| compound | space group | system | theory | remark | result |
|---|---|---|---|---|---|
| ScB3N4 | Pm | - | DFT (PBEsol) | - | maximum zone-centre vibrational frequency of the computational cell 1202 1/cm |
| MgAg2Se4 | I41/a | - | DFT (PBEsol) | doubtful: the average over energy may be far from the value at the Fermi level itself, and can even change the other way | density of electronic states g(E) within roughly 0.4 eV on either side of the Fermi level 0.305 states/eV per atom |
| YPd2Ga | P63/mmc | at a pressure of 9 GPa | CHGNet 0.3.0 (machine-learned potential) | - | atomic volume 17.6 A^3/atom |
| vanadium metal | Im-3m | starting from a body-centered cubic lattice | HSE06 hybrid DFT | - | density of electronic states g(E) within roughly 0.2 eV on either side of the Fermi level 1.172 states/eV per atom; mean magnitude of the group velocity on the Fermi surface 6.303 10⁵ m/s |
| lutetium orthoniobate | P2/c | - | SOGGA | - | ε∞ (isotropic average) 5.138; direction-averaged n(0) 2.267 |
| NbO-type tungsten mononitride | - | - | DFT (PBEsol) | - | EPC constant λ 0.494; electron mean free path at 300 K 7.155 nm |
| ZrNbAlC | P-6m2 | - | r2SCAN-L | - | atomic volume 15.8 A^3/atom |
| Cs2VI3F | Immm | - | PET-OMat-S (machine-learned potential) | - | atomic volume 38.7 A^3/atom |
| CuGa2Te4 | P-42m | - | BLYP | - | density of electronic states g(E) within roughly 0.2 eV on either side of the Fermi level 0.506 states/eV per atom |
| Ag2SnSb | Fm-3m | - | r2SCAN meta-GGA | - | formation enthalpy 0.22 eV/atom |
| La2FeZnO6 | R-3 | at a pressure of 15 GPa | PBEsol+SOC | - | density of electronic states g(E) within roughly 0.2 eV on either side of the Fermi level 0.521 states/eV per atom; maximum atom-resolved spin moment 1.654 Bohr magnetons; maximum absolute local orbital moment 0.056 Bohr magnetons |
| Cd2Zn5S7 | R3m | - | DFT (PBEsol) | - | θD^el 302.3 K |